{"formula": "gaseous InMe2Br", "case": "name: bromodimethylindium", "xc": "ωB97M-V//ωB97X-D3(BJ)", "In-centred 5p character of the orbital holding the additional electron in the structurally relaxed anion [%]": 41, "In-centred 5s character of the orbital holding the additional electron in the structurally relaxed anion [%]": 24, "C-centred 2p character of the orbital holding the additional electron in the structurally relaxed anion [%]": 12, "Br-centred 4p character of the orbital holding the additional electron in the structurally relaxed anion [%]": 6, "share of the attached electron's orbital in the relaxed anion not accounted for by the isolated atoms' occupied shells [%]": 9, "r.m.s. radius of the attached electron's orbital in the geometry-optimised anion [Å]": 2.2}
{"formula": "gaseous In(NMe2)3", "case": "name: tris(dimethylamido)indium", "xc": "ωB97M-V//ωB97X-D3(BJ)", "In-centred 5p character of the orbital holding the additional electron in the structurally relaxed anion [%]": 34, "N-centred 2p character of the orbital holding the additional electron in the structurally relaxed anion [%]": 26, "In-centred 5s character of the orbital holding the additional electron in the structurally relaxed anion [%]": 25, "H-centred 1s character of the orbital holding the additional electron in the structurally relaxed anion [%]": 5, "share of the attached electron's orbital in the relaxed anion not accounted for by the isolated atoms' occupied shells [%]": 5, "r.m.s. radius of the attached electron's orbital in the geometry-optimised anion [Å]": 2.3}